When the (10-11) face of Er2Rh3Si [R-3m] (terminated by a half layer of Rh, with Er beneath) is calculated with r2SCAN, the surface energy is 1.77 J/m2.

We ran r2SCAN+rVV10 on the (100) face of Ba2YGaTe5 [Cmc21] (terminated by a half layer of Ba2YGaTe5, with Ba2YGaTe5 beneath) and found that its surface energy is 0.67 J/m2.

We ran r2SCAN on the (001) face of Be2Sn2AsP3 [C2] (terminated by a half layer of As, with Sn beneath) and found that its surface energy is 1.03 J/m2.

When the (114) surface of Mg3Pd4In [I4/mmm] (ending in Mg3Pd4In over Mg3Pd4In) is calculated with r2SCAN, the surface energy is 1.14 J/m2.

We ran r2SCAN on the (101) face of BaLa2MnS5 [I4/mcm] (terminated by a half layer of S, with S and La beneath) and found that its surface energy is 0.74 J/m2.

We ran r2SCAN on the (001) surface of YPtAl [Pnma] (ending in Y over Pt) and found that its surface energy is 1.59 J/m2.

When the (0001) face of Zr5CoSb3 [P63/mcm] (terminated by a half layer of Zr2Co, with Zr3Sb3 beneath) is calculated with r2SCAN, the surface energy is 1.34 J/m2.

When the (100) face of Ag2CuTaTe4 [P-42m] (terminated by a half layer of Ag, with 2 Te beneath) is calculated with r2SCAN+rVV10, the surface energy is 0.44 J/m2.

When the (010) surface of CaGa [Cmcm] (ending in Ca over Ga) is calculated with r2SCAN, the surface energy is 0.53 J/m2.

We ran r2SCAN on the (110) face of TaGa2 [Cmcm] (Ga-terminated, with Ga and Ta beneath) and found that its surface energy is 1.99 J/m2.

When the (110) surface of SrCaSn2O6 [Pmn21] (ending in Sr (out of SrO) over O, O (out of SrO) and O) is calculated with r2SCAN, the surface energy is 1.60 J/m2.

We ran r2SCAN on the (10-11) face of LaNiO3 [R-3c] (terminated by a half layer of LaO, with O beneath) and found that its surface energy is 1.64 J/m2.

We ran r2SCAN on the (011) face of Ga2GeO5 [Pnnm] (O-terminated, with GaO2 beneath) and found that its surface energy is 1.28 J/m2.

We ran r2SCAN+rVV10 on the (111) surface of Ba6Sn2NF [Fm-3m] (ending in half a plane of F over Ba3Sn) and found that its surface energy is 0.62 J/m2.

We ran r2SCAN on the (102) face of chalcopyrite CuAlS2 (CuAlS2-terminated, with CuAlS2 beneath) and found that its surface energy is 0.71 J/m2.

We ran r2SCAN on the (112) face of Mn2Au5 [C2/m] (Mn2Au5-terminated, with Mn2Au5 beneath) and found that its surface energy is 1.07 J/m2.